According to PBEsol, RaTiF6 (R-3m) has a volume of 14.9 Å³ per atom.

According to PBEsol+SOC, La4MoSbSe2 (P2/m, no. 10) has a net magnetic moment of 0.13 μB per atom.

According to r2SCAN, As4Al2NSb5 (Pm) (on the lattice of In4Al2NSb5) has a density of states within about 0.4 eV of the Fermi level of 0.350 states/eV per atom.

According to HSE06, Ni2B (P63/mmc, no. 194) (remark: without LO-TO splitting) has a highest zone-center phonon frequency of 660 cm⁻¹.

At the rVV10 level, C10H4I2N4S4 (P21/c) shows a lowest optical phonon at the zone centre (negative if imaginary) of 29.06 cm⁻¹.

According to HSE12s, CoPd2PtTe6 (R-3, no. 148) (under 1 GPa) has a volume of 22.6 Å³ per atom.

According to HSE06, BaAs2O6 (C2/c, no. 15) has a calculated band gap of 4.88 eV.

At the r2SCAN level, Ag7Cu (R-3m, no. 166) shows a formation energy of 0.04 eV per atom.

According to r²SCAN+D3(BJ), TiSn3S6Te2 (P3m1, no. 156) has a lattice constant a of 3.694 Å, a lattice constant c of 24.55 Å, a density of 4.874 g/cm³ and a mean distance to the nearest neighbour of 2.598 Å.

At the HSE06+D3 level, Zn2In2S5 (R3m, no. 160) (biaxially strained by -0.75% in the (11-20) plane) shows a calculated smallest direct gap of 1.099 eV, an energy relative to the unstrained cell of 0.914 meV/atom and a mean in-plane stress, positive in tension of -0.743 GPa. As measured, unstrained Zn2In2S5 (IIIa, R3m) has a band gap of 2.7 eV (300 K, direct, E perpendicular to c, absorption).

At the HSE06+D3 level, C12H8N2O4 (P-1, no. 2) (under 2 GPa) shows a calculated smallest direct gap of 3.494 eV and a hole mass (harmonic mean over directions) of 4.389 m_e.

According to HISS, Ti2Nb2MoNi (P4mm, no. 99) (biaxially strained by +1.5% in the (110) plane) has a density of states within about 0.2 eV of the Fermi level of 0.727 states/eV per atom.